DFT results

1. Y2ZrRh2 (Immm): r²SCAN 450 nm reflectance 52 %, 550 nm reflectance 54 %, 633 nm reflectance 56 %, 650 nm reflectance 56 %